Computed values

MoCoP (100) surface (Pnma), 8.6 Å film / DFT-PBEsol / specific surface energy: 3.29 J m-2
Mg2Ga (0001) surface (P63/mmc), 7.2 Å film / DFT (r2SCAN) / specific surface energy: 0.66 J m-2